HSE predicts that lanthanum at the hafnium position paired with nitrogen at the oxygen position (LaHf–NO) in monoclinic HfO2 (charge -1, spin 1/2, on the O site with 4 Hf at a mean 2.20 Å, about C1 symmetry, nucleus: La with 6 O at 2.23 to 2.44 Å and 1 N at 2.42 Å, part of the defect, 2.42 Å from the atom with the most spin) (remark: this charge is never the stable one; the isotropic part lacks core polarization) has an eigenvalue of the ¹³⁹La hyperfine interaction tensor with the smallest absolute value of 91.3 MHz, a middle eigenvalue of the ¹³⁹La hyperfine interaction tensor (ordered by absolute value) of 91.9 MHz and a largest-magnitude principal value of the ¹³⁹La hyperfine tensor of 311 MHz.

HSE predicts that cobalt at the lanthanum position (CoLa) in hexagonal La2O3 (charge -2, spin 1, about C1 symmetry, nucleus: La with 7 O at 2.37 to 2.71 Å and 1 Co at 3.10 Å, 3.1 Å from the atom with the most spin) (remark: hardly checked against measurements for such a metal; the isotropic part lacks core polarization) has an eigenvalue of the ¹³⁹La hyperfine interaction tensor with the smallest absolute value of -3.06 MHz, a middle eigenvalue of the ¹³⁹La hyperfine interaction tensor (ordered by absolute value) of -3.45 MHz and a largest-magnitude principal value of the ¹³⁹La hyperfine tensor of -4.82 MHz.